Simulation summary

Calculations on an O atom (bonded to H and C, and to Al of the surface) of intact adsorbed iPrOH on adsorbate-free Al (111) facet (adsorption density 0.91 nm⁻²) with r²SCAN ΔSCF on r²SCAN+rVV10 geometries (remark: not checked against measurements) yield a core-level O 1s binding-energy shift (relative to O bonded to H and C in gaseous iPrOH, after adding the adsorbate-free surface's work function) of -0.35 eV, an initial-state part of the O 1s shift (relative to O bonded to H and C in gaseous iPrOH, after adding the adsorbate-free surface's work function) of 2.66 eV and a final-state (screening) part of the O 1s shift (relative to O bonded to H and C in gaseous iPrOH, after adding the adsorbate-free surface's work function) of -3.01 eV.

Calculations on an O atom (bonded to 3 Hf at 2.00 to 2.21 Å; 3.5 Å from the defect's centre; 4.4 Å into the amorphous Hf0.5Zr0.5O2 from the interface) at interstitial H (charge -1; 3.0 Å into the amorphous Hf0.5Zr0.5O2 from the interface) in a stack of a-Hf$_{0.5}$Zr$_{0.5}$O$_2$/a-SiO$_2$ stack with HSE06 ΔSCF (remark: atoms' shifts narrowly missed their lab check; one small model of the interface) yield a defect-induced shift in the O 1s binding energy of the same atom of -0.12 eV.

With LAK ΔSCF on r²SCAN geometries, we obtain for an O atom (neighbours Ga at 1.90 Å (which has 4 O), In at 2.05 Å (5 O), In at 2.16 Å (5 O); 2.36 Å from the defect) at interstitial H (charge -1; as H on metal; nearest metals Ga at 1.7 Å, In at 1.9 Å, Ga at 2.9 Å, Ga at 3.0 Å and In at 3.5 Å) in amorphous In-Ga oxide (In:Ga = 1:1) (remark: not checked against measurements; a learned potential made the glass; usually not the lowest form at this charge; without the cell's charged background, about 0.2 eV higher per unit of positive charge) an O 1s BE shift vs. mean O BE of the defect-free film of -0.62 eV.

Calculations on an O atom (bonded to 4 Ga at 1.97 to 2.19 Å; 0.2 Å from the defect's centre; 1.4 Å into the GaN from the interface at the Ga face (0001) of GaN) at an N vacancy (charge 0; spin moment 1 μB; 1.3 Å into the GaN from the interface at the Ga face (0001) of GaN) in a stack of SiO2 on the polar faces of GaN with PBEsol ΔSCF on HSE06 geometries (remark: atoms' shifts narrowly missed their lab check; one small model of the interface; the mean of any spin-split line; atoms move off their sites; includes this model's interface dipole) yield an O 1s binding energy shift relative to the average inside the defect-free amorphous SiO$_2$ of -0.23 eV.

Calculations on the O atom (of those within 4 Å) whose 1s level changes most at an O vacancy (charge +2) in amorphous In-Ga-Zn oxide (In:Ga:Zn = 1:4:1) with LAK ΔSCF on r²SCAN geometries (remark: not checked against measurements; a learned potential made the glass; without the cell's charged background, about 0.2 eV higher per unit of positive charge; most sites include a lasting rearrangement of the glass) yield a chemical shift of the O 1s binding energy with respect to its average in the defect-free film, averaged over the 3 O atoms bound to 2 In and 2 Ga of 0.29 eV, a chemical shift of the O 1s binding energy with respect to its average in the defect-free film, averaged over the 5 O atoms bound to 1 In and 2 Ga of -0.11 eV and an average O 1s binding energy shift of the 3 O atoms coordinated by 1 In, 1 Ga and 1 Zn, with respect to the O average in the defect-free film of -0.21 eV.

With HSE06 ΔSCF on r²SCAN geometries, we obtain for a hydroxyl's O at an O vacancy holding two H (charge +2) in amorphous In-Zn-O with In:Zn = 1:1 (remark: a learned potential made the glass; without the cell's charged background, about 0.2 eV higher per unit of positive charge; some sites aren't minima in HSE06; some sites include a lasting rearrangement of the glass) an O 1s BE shift vs. the defect-free film's O mean (average of 7 sites) of 1.53 eV, a ΔBE(O 1s) relative to the O mean in the defect-free film (min of 7 sites) of 1.35 eV and a XPS binding-energy shift of O 1s from the oxygen average in the defect-free film (highest value among 7 sites) of 1.92 eV.

Calculations on an O atom (of a hydroxyl; neighbours Ga at 1.94 Å (which has 3 O), Ga at 2.03 Å (6 O), Zn at 2.10 Å (5 O); H at 1.019 Å; 1.02 Å from the defect) at interstitial H (charge -1; as a hydroxyl; nearest metals Zn at 2.5 Å, Ga at 2.5 Å, Ga at 2.6 Å, Ga at 2.6 Å and Ga at 2.8 Å) in amorphous Ga-Zn oxide (Ga:Zn = 5:1) with r²SCAN ΔSCF (remark: a learned potential made the glass; metals trap two of the electrons; without the cell's charged background, about 0.2 eV higher per unit of positive charge) yield an O 1s BE shift vs. mean O BE of the defect-free film of 0.49 eV.

With HSE06 ΔSCF on r²SCAN geometries, we obtain for an O atom (neighbours Ga at 1.82 Å (which has 4 O), Ga at 1.87 Å (4 O), Ga at 2.00 Å (4 O); 2.47 Å from the defect) at an O vacancy holding one H (charge -1; as H on metal; the missing O was bonded to 1 In, 2 Ga and 1 Zn; nearest metals In at 1.6 Å, Ga at 2.0 Å, Ga at 2.1 Å, Zn at 2.7 Å and Ga at 3.5 Å) in amorphous In-Ga-Zn-O (In:Ga:Zn = 2:3:1) (remark: not checked against measurements; a learned potential made the glass; it may ionize in a larger cell; metals trap two of the electrons, and in HSE06 such forms are almost never as stable as charge +1; without the cell's charged background, about 0.2 eV higher per unit of positive charge) an O 1s BE shift vs. mean O BE of the defect-free film of 0.33 eV.

Calculations on an O atom (bonded to 2 Si at 1.59 to 1.67 Å with an angle of 139°; 3.5 Å from the defect's centre; 0.8 Å into the amorphous SiO2 from the Si/SiO2 interface at the channel's lower face) at a Si dangling bond (backed by three Si) (charge -1; 0.4 Å into the Si from the Si/SiO2 interface at the channel's lower face) in a stack of ZrO$_2$/SiO$_2$/Si(001) with HSE06 ΔSCF (remark: atoms' shifts narrowly missed their lab check; one small model of the interface) yield a defect-induced shift in the O 1s binding energy of the same atom of -0.49 eV.

Calculations on a surface O atom (bonded to 5 La; 3.3 Å below the adsorbate-free surface's top heavy atom) beside the adsorbed product of the step O-Zr(NEtMe)3* + H2O → O-Zr(NEtMe)2(OH)* + HNEtMe (earlier: Zr(NEtMe)4 binds at O-H and loses NEtMe as HNEtMe) on hexagonal La$_2$O$_3$(0001) hydroxylated to 10.0 OH groups/nm² (adsorption density 0.83 nm⁻²) with HSE06 ΔSCF on r²SCAN+rVV10 geometries (remark: its lab check passed, but had no case like this; one of several forms of this termination; the surface is metastable, as it has a lower form; the substrate's O line converged slowly; the product may have lower forms; a little less sure, as it converged slowly) yield a binding energy offset of the oxygen 1s photoemission peak from the substrate's own peak of -0.44 eV.

With PBEsol ΔSCF on r²SCAN+rVV10 geometries, we obtain for an O atom (bonded to C and Si, and to Cu of the surface; one of 2 alike) of intact adsorbed Si(OMe)4 on adsorbate-free Cu (111) facet (adsorption density 1.14 nm⁻²) (remark: not checked against measurements) a core-level O 1s binding-energy shift (relative to O bonded to C and Si in gaseous Si(OMe)4, after adding the adsorbate-free surface's work function) of -0.26 eV.

With r²SCAN ΔSCF on r²SCAN+rVV10 geometries, we obtain for an O atom (bonded to C, and to Ir of the surface) of intact adsorbed EtCOOH on Ir(111), with a quarter layer of O in fcc hollows (2×2) (coverage 0.98 per nm²) (remark: not checked against measurements; at best metastable, as a reacted form is lower) a core-level O 1s binding-energy shift (relative to O bonded to C in gaseous EtCOOH, after adding the adsorbate-free surface's work function) of -0.32 eV, an initial-state part of the O 1s shift (relative to O bonded to C in gaseous EtCOOH, after adding the adsorbate-free surface's work function) of 2.50 eV and a final-state (screening) part of the O 1s shift (relative to O bonded to C in gaseous EtCOOH, after adding the adsorbate-free surface's work function) of -2.82 eV.